[DFT (r2SCAN)] 4H-SiC (P63mc), Mg on Si's site next to interstitial H, 4H polytype, charge 0, C1 but nearly Cs symmetry: d(H–C) at the defect (96-atom host supercell, 1 k-point) = 1.085 Å, net spin magnetic moment = 1 Bohr magnetons